Computed values

| Compound | Case | Functional | Remark | Result |
|---|---|---|---|---|
| transition state of the gas-phase protolysis Rh(CH2CHCHCH2)Cp + N2H4 → Rh(CH2CHCHCH2)(NH2NH) + CpH | singlet path | ωB97X-D3(BJ) | - | magnitude of the imaginary frequency 1375 cm-1; total Hirshfeld charge on the first reactant's atoms -0.11 e |
| the transition state of the gas-phase silylation RuCl2(CO)3 + Si2H6 → Ru(SiH3)Cl(CO)3 + SiH3Cl | singlet path | ωB97X-D3(BJ) | - | magnitude of the imaginary frequency 153 cm-1; Ru-Si distance (additional bond between the two reactants) 2.78 Å; Ru-Si Mayer bond order (additional bond between the two reactants) 0.33; total Hirshfeld charge on the first reactant's atoms 0.08 e |
| first-order saddle point on the gas-phase addition pathway from WO2Cl2 + SiH4 to W(SiH3O)(OH)Cl2 | singlet path | ωB97X-D3(BJ) | - | magnitude of the imaginary frequency 1316 cm-1; W-Si distance (additional bond between the two reactants) 3.36 Å; W-Si Mayer bond order (additional bond between the two reactants) 0.25; total Hirshfeld charge on the first reactant's atoms -0.04 e |
| transition state of the gas-phase reaction Hf(CH3)2Cp2 + HOSiH2OSiH2OH → Hf(OSiH2OSiH2OH)(CH3)2Cp + CpH | singlet path; second reactant: a molecular model of a pair of neighbouring silanols; surface modeled: silica | ωB97X-D3(BJ) | another of the model's groups binds in the highest saddle, which may lie too low | magnitude of the imaginary frequency 1104 cm-1; Hf-O distance (additional bond between the two reactants) 2.34 Å; Hf-O Mayer bond order (additional bond between the two reactants) 0.35; C-H distance (additional bond between the two reactants) 1.89 Å; C-H Mayer bond order (additional bond between the two reactants) 0.16; total Hirshfeld charge on the first reactant's atoms -0.05 e |